Calculated properties

* rock-salt PbSe (Fm-3m), (111) surface, ending in half a plane of Pb over Se: r2SCAN+rVV10 calculated gap at face 0.57 eV
* layered perovskite NaYTiO4 (Pbcm), (1 0 0)-oriented surface, Na termination above O: r2SCAN calculated gap at face 2.97 eV
* Te2SO7 (Pmn21), (0 1 0)-oriented surface, O termination above S (out of SO2), 2 O (out of SO2), O and 2 Te: r2SCAN+rVV10 calculated gap at face 3.47 eV
* BaDyCuTe3 (Cmcm), (0 1 1)-oriented surface, Cu termination above Te: r2SCAN+rVV10 (remark: 4f levels left out) calculated gap at face 0.50 eV
* LiBeAs (P4/nmm), (001) surface, ending in Li over As: r2SCAN calculated gap at face 1.42 eV
* SrGa2As2 (P2/m), (2 1 0)-oriented surface, Ga termination above 2 Ga: r2SCAN calculated gap at face 0.59 eV
* La4N2Se2S (C2/m), (2 0 -1)-oriented surface, half a plane of S termination above La: r2SCAN calculated gap at face 1.19 eV
* Ba4Hf3S10 (I4/mmm), (1 0 0)-oriented surface, Ba4Hf3S10 termination above Ba4Hf3S10: r2SCAN+rVV10 calculated gap at face 0.29 eV
* bismuth tungstate (Aea2), (1 0 0)-oriented surface, half a plane of O termination above O, Bi, W, Bi, O and 4 O: r2SCAN calculated gap at face 2.52 eV
* AgHg2GaS4 (I-42m), (1 0 1)-oriented surface, half a plane of Ag termination above S: r2SCAN calculated gap at face 0.53 eV
* Ni3Mo2O8(TeO3) (C2/m), (1 1 -1)-oriented surface, O termination above O and O: r2SCAN+U calculated gap at face 2.96 eV
* Bi3GaO6 (Cmc21), (0 1 0)-oriented surface, 2 O termination above O: r2SCAN calculated gap at face 3.02 eV
* Rb3TiF7 (P4/mbm), (1 1 0)-oriented surface, half a plane of Rb2F2 termination above Rb: r2SCAN calculated gap at face 3.34 eV
* antimony selenide (P21/c), (1 1 -2)-oriented surface, Se termination above Se (out of SbSe), half a plane of Se, Sb (out of SbSe) and Sb: r2SCAN+rVV10 calculated gap at face 1.12 eV
* Ba2Cu2HfSe5 (C2/m), (0 1 0)-oriented surface, Ba2Cu2HfSe5 termination above Ba2Cu2HfSe5: r2SCAN+rVV10 calculated gap at face 0.00 eV
* Li2EuGeS4 (I-42m), (100) surface, ending in 2 S over Li2EuGe: r2SCAN calculated gap at face 0.21 eV
* K3DyAs2S8 (C2/c), (1 1 0)-oriented surface, K termination above As: r2SCAN+rVV10 (remark: 4f levels left out) calculated gap at face 1.49 eV
* Ca2O(SO4) (C2/m), (2 0 -1)-oriented surface, 2 O termination above S: r2SCAN calculated gap at face 3.61 eV
* SrSn4Te5 (Immm), (0 1 1)-oriented surface, half a plane of Te termination above Sn, Te, Sn, Te and Sr: r2SCAN+rVV10 calculated gap at face 0.50 eV
* Sr2(O2)F2 (C2/m), (1 1 0)-oriented surface, SrF termination above O: r2SCAN calculated gap at face 3.50 eV
* copper(I) sulfate (Fddd), (1 1 1)-oriented surface, Cu termination above O: r2SCAN+rVV10 calculated gap at face 1.56 eV
* SrB4S7 (Pmn21), (1 1 0)-oriented surface, S termination above Sr: r2SCAN calculated gap at face 2.15 eV
* wakefieldite (yttrium orthovanadate), (1 0 1)-oriented surface, Y termination above 2 O: r2SCAN calculated gap at face 3.12 eV
* YAg3Te3 (R-3), (10-10)-oriented surface, half a plane of YAg3Te3 termination above YAg3Te3: r2SCAN+rVV10 calculated gap at face 1.23 eV
* C8HN4O2Rb (P21/c), (1 0 0)-oriented surface, half a plane of OH termination above half a plane of RbCN2, half a plane of CN, half a plane of C, half a plane of CO, half a plane of CN, half a plane of C, half a plane of C, half a plane of CN, half a plane of CO, half a plane of C, half a plane of CN, half a plane of RbCN2, half a plane of OH and OH: r2SCAN+rVV10 calculated gap at face 1.59 eV
* γ-SeO2 (Pmc21), (010) surface, ending in half a plane of O over Se (out of SeO), O (out of SeO), O, half a plane of O and Se: r2SCAN+rVV10 calculated gap at face 3.01 eV
* bismuth sulfate (C2/c), (1 0 0)-oriented surface, O termination above O: r2SCAN calculated gap at face 4.79 eV
* LiMnPO4 (Cmcm), (001) surface, ending in half a plane of Mn over O: r2SCAN+U calculated gap at face 3.49 eV
* potassium persulfate (P-1), (1 0 0)-oriented surface, K termination above O: r2SCAN calculated gap at face 4.49 eV
* olivine-type LiScSiO4, (0 1 0)-oriented surface, half a plane of Li termination above O: r2SCAN calculated gap at face 4.80 eV
* Cs2KMoF6 (Fm-3m), (1 1 0)-oriented surface, 2 F termination above Cs2KMoF2: r2SCAN+U calculated gap at face 3.41 eV
* K2PtBr4 (P4/mmm), (110) surface, ending in half a plane of K over Br: r2SCAN+rVV10 calculated gap at face 1.65 eV